Computed values

Ba2NiMoSe6 (Fm-3m, #225), at 1.5 gigapascals
functional: SevenNet-0 (machine-learned potential)
cell volume per atom: 25.3 Å3/atom

In3GaP2As2 (Cm, #8), -0.5% axial strain in the [010] direction
functional: DFT (r2SCAN)
lattice parameter along the a axis: 13.81 Å
b-axis lattice constant: 4.144 Å
c: 7.244 Å
volumetric mass density: 5.087 g/cm³
mean distance to the closest neighbouring atom: 2.484 Å
shortest In–neighbor distance in the first coordination shell: 2.547 Å

AuCu5I6 (P3m1), +2% biaxial strain in the (11-20) plane
functional: DFT (PBEsol)
calculated lowest direct band-gap energy E_dir: 0.671 eV

Ta2NbVO10 (Pm, #6)
functional: SCAN
harmonic average of the effective mass of holes over crystal directions: 2.425 m0